[optB88-vdW//rev-vdW-DF2] the reaction CH3C(C)C(CH)(CH3)O* → CH3C(C)C(C)(CH3)O* + H* on Ru(0001) (remark: the same calculation in rev-vdW-DF2 missed its lab check): reaction barrier measured from the adsorbed reactant = 0.33 eV
[rev-vdW-DF2] bond scission of adsorbed C₂H₆ that gives C₂H₅* and H* on molybdenum (321) (remark: this method missed its lab check): reaction barrier measured from the adsorbed reactant = 0.48 eV, TS energy vs. gas-phase reactant = 0.10 eV